The Cr–vacancy pair moving on the Ni sublattice in Ni (path: the lowest for long-range travel) was studied in RPBE (remark: a rival form or path lies close; this method missed its lab check), where its lowest eigenvalue of the saddle-point elastic dipole tensor relative to the orientation-averaged ground state (positive for lattice expansion) equals -1.0 eV, its intermediate principal value of the saddle-point elastic dipole tensor relative to the orientation-averaged ground state (positive = expansive) equals -0.2 eV and its maximum eigenvalue of the elastic dipole difference P_saddle − ⟨P_gs⟩, with ⟨ ⟩ the average over orientations (positive = expansive) equals 7.4 eV. Within RPBE, the In–vacancy pair moving on the Zr sublattice in rock-salt ZrN (path: the lowest for long-range travel) (remark: a rival form or path lies close; not checked against measurements) is found to have a lowest eigenvalue of the saddle-point elastic dipole tensor relative to the orientation-averaged ground state (positive for lattice expansion) of 5.5 eV, an intermediate principal value of the saddle-point elastic dipole tensor relative to the orientation-averaged ground state (positive = expansive) of 9.6 eV and a maximum eigenvalue of the elastic dipole difference P_saddle − ⟨P_gs⟩, with ⟨ ⟩ the average over orientations (positive = expansive) of 24.5 eV. Auᵢ migration in InP (path: the lowest for long-range travel, charge +1) was studied in r2SCAN (remark: a rival form or path lies close; this method missed its lab check), where its lowest eigenvalue of the saddle-point elastic dipole tensor relative to the orientation-averaged ground state (positive for lattice expansion) equals -2.6 eV, its intermediate principal value of the saddle-point elastic dipole tensor relative to the orientation-averaged ground state (positive = expansive) equals -1.2 eV and its maximum eigenvalue of the elastic dipole difference P_saddle − ⟨P_gs⟩, with ⟨ ⟩ the average over orientations (positive = expansive) equals 1.4 eV. The Al–vacancy pair moving on the Pt sublattice in Pt (path: the lowest for long-range travel) was studied in RPBE (remark: the same calculation in PBEsol missed its lab check), where its lowest eigenvalue of the saddle-point elastic dipole tensor relative to the orientation-averaged ground state (positive for lattice expansion) equals 1.1 eV, its intermediate principal value of the saddle-point elastic dipole tensor relative to the orientation-averaged ground state (positive = expansive) equals 2.0 eV and its maximum eigenvalue of the elastic dipole difference P_saddle − ⟨P_gs⟩, with ⟨ ⟩ the average over orientations (positive = expansive) equals 7.8 eV. Sb migration by the interstitial mechanism in BN [F-43m] (path: the lowest for long-range travel, charge -1) was studied in r2SCAN (remark: a rival form or path lies close; not checked against measurements), where its lowest eigenvalue of the saddle-point elastic dipole tensor relative to the orientation-averaged ground state (positive for lattice expansion) equals -11.2 eV, its intermediate principal value of the saddle-point elastic dipole tensor relative to the orientation-averaged ground state (positive = expansive) equals 16.6 eV and its maximum eigenvalue of the elastic dipole difference P_saddle − ⟨P_gs⟩, with ⟨ ⟩ the average over orientations (positive = expansive) equals 36.3 eV. Niᵢ migration in anatase TiO₂ [I4₁/amd, #141] (path: the lowest for long-range travel, charge +2) was studied in r2SCAN (remark: a rival form or path lies close; the supercell may bias an open shell's anisotropy; not checked against measurements), where its lowest eigenvalue of the saddle-point elastic dipole tensor relative to the orientation-averaged ground state (positive for lattice expansion) equals -6.2 eV, its intermediate principal value of the saddle-point elastic dipole tensor relative to the orientation-averaged ground state (positive = expansive) equals 2.3 eV and its maximum eigenvalue of the elastic dipole difference P_saddle − ⟨P_gs⟩, with ⟨ ⟩ the average over orientations (positive = expansive) equals 5.6 eV. Sᵢ migration in α-quartz GeO₂ (path: the lowest for long-range travel, charge +2) was studied in PBEsol (remark: a rival form or path lies close; not checked against measurements), where its lowest eigenvalue of the saddle-point elastic dipole tensor relative to the orientation-averaged ground state (positive for lattice expansion) equals -6.7 eV, its intermediate principal value of the saddle-point elastic dipole tensor relative to the orientation-averaged ground state (positive = expansive) equals -2.4 eV and its maximum eigenvalue of the elastic dipole difference P_saddle − ⟨P_gs⟩, with ⟨ ⟩ the average over orientations (positive = expansive) equals 4.5 eV. Within r2SCAN, Ti migration by the vacancy mechanism in zinc-blende AlAs [F-43m] (path: the lowest for long-range travel, on Al's site, paired with a vacancy of Al, charge -2) (remark: not checked against measurements) is found to have a lowest eigenvalue of the saddle-point elastic dipole tensor relative to the orientation-averaged ground state (positive for lattice expansion) of -5.5 eV, an intermediate principal value of the saddle-point elastic dipole tensor relative to the orientation-averaged ground state (positive = expansive) of -2.4 eV and a maximum eigenvalue of the elastic dipole difference P_saddle − ⟨P_gs⟩, with ⟨ ⟩ the average over orientations (positive = expansive) of 3.2 eV. Within r2SCAN, Coᵢ migration in MgO (path: the lowest for long-range travel, charge +1) (remark: a rival form or path lies close; the supercell may bias an open shell's anisotropy; not checked against measurements) is found to have a lowest eigenvalue of the saddle-point elastic dipole tensor relative to the orientation-averaged ground state (positive for lattice expansion) of -13.2 eV, an intermediate principal value of the saddle-point elastic dipole tensor relative to the orientation-averaged ground state (positive = expansive) of 3.4 eV and a maximum eigenvalue of the elastic dipole difference P_saddle − ⟨P_gs⟩, with ⟨ ⟩ the average over orientations (positive = expansive) of 12.1 eV. Tiᵢ migration in fluorite CaF₂ (path: the lowest for long-range travel, charge +2) was studied in PBEsol (remark: the supercell may bias an open shell's anisotropy; not checked against measurements), where its lowest eigenvalue of the saddle-point elastic dipole tensor relative to the orientation-averaged ground state (positive for lattice expansion) equals 0.1 eV, its intermediate principal value of the saddle-point elastic dipole tensor relative to the orientation-averaged ground state (positive = expansive) equals 6.4 eV and its maximum eigenvalue of the elastic dipole difference P_saddle − ⟨P_gs⟩, with ⟨ ⟩ the average over orientations (positive = expansive) equals 12.7 eV. Within PBEsol, Arᵢ migration in θ-Al₂O₃ (path: the lowest for long-range travel along one line, charge 0) (remark: not checked against measurements) is found to have a lowest eigenvalue of the saddle-point elastic dipole tensor relative to the orientation-averaged ground state (positive for lattice expansion) of -5.4 eV, an intermediate principal value of the saddle-point elastic dipole tensor relative to the orientation-averaged ground state (positive = expansive) of -0.4 eV and a maximum eigenvalue of the elastic dipole difference P_saddle − ⟨P_gs⟩, with ⟨ ⟩ the average over orientations (positive = expansive) of 6.6 eV. Pd migration by the interstitial mechanism in Cu2O [Pn-3m] (path: the lowest for long-range travel, charge 0) was studied in PBEsol (remark: a rival form or path lies close; not checked against measurements), where its lowest eigenvalue of the saddle-point elastic dipole tensor relative to the orientation-averaged ground state (positive for lattice expansion) equals -2.8 eV, its intermediate principal value of the saddle-point elastic dipole tensor relative to the orientation-averaged ground state (positive = expansive) equals -1.9 eV and its maximum eigenvalue of the elastic dipole difference P_saddle − ⟨P_gs⟩, with ⟨ ⟩ the average over orientations (positive = expansive) equals 5.2 eV. The Nb–vacancy pair moving on the Au sublattice in Au (path: the lowest for long-range travel) was studied in PBEsol (remark: this method missed its lab check), where its lowest eigenvalue of the saddle-point elastic dipole tensor relative to the orientation-averaged ground state (positive for lattice expansion) equals 0.6 eV, its intermediate principal value of the saddle-point elastic dipole tensor relative to the orientation-averaged ground state (positive = expansive) equals 1.0 eV and its maximum eigenvalue of the elastic dipole difference P_saddle − ⟨P_gs⟩, with ⟨ ⟩ the average over orientations (positive = expansive) equals 7.7 eV. Cu migration by the interstitial mechanism in cubic Sc2O3 [Ia-3] (path: the lowest for long-range travel, charge +2) was studied in HSE06 (remark: a rival form or path lies close; the supercell may bias an open shell's anisotropy; not checked against measurements), where its lowest eigenvalue of the saddle-point elastic dipole tensor relative to the orientation-averaged ground state (positive for lattice expansion) equals -5.5 eV, its intermediate principal value of the saddle-point elastic dipole tensor relative to the orientation-averaged ground state (positive = expansive) equals 4.3 eV and its maximum eigenvalue of the elastic dipole difference P_saddle − ⟨P_gs⟩, with ⟨ ⟩ the average over orientations (positive = expansive) equals 8.4 eV. Within DD-r²SCAN, Pdᵢ migration in sinoite (Si₂N₂O) (path: the lowest for long-range travel along one line, charge 0) (remark: not checked against measurements) is found to have a lowest eigenvalue of the saddle-point elastic dipole tensor relative to the orientation-averaged ground state (positive for lattice expansion) of 0.6 eV, an intermediate principal value of the saddle-point elastic dipole tensor relative to the orientation-averaged ground state (positive = expansive) of 3.5 eV and a maximum eigenvalue of the elastic dipole difference P_saddle − ⟨P_gs⟩, with ⟨ ⟩ the average over orientations (positive = expansive) of 6.7 eV. Ptᵢ migration in CuAu-I ordered In₀.₅Ga₀.₅As (an ordered alloy, path: the lowest for long-range travel, charge 0) was studied in HSE06 (remark: a rival form or path lies close; not checked against measurements), where its lowest eigenvalue of the saddle-point elastic dipole tensor relative to the orientation-averaged ground state (positive for lattice expansion) equals -4.1 eV, its intermediate principal value of the saddle-point elastic dipole tensor relative to the orientation-averaged ground state (positive = expansive) equals -0.4 eV and its maximum eigenvalue of the elastic dipole difference P_saddle − ⟨P_gs⟩, with ⟨ ⟩ the average over orientations (positive = expansive) equals 2.8 eV.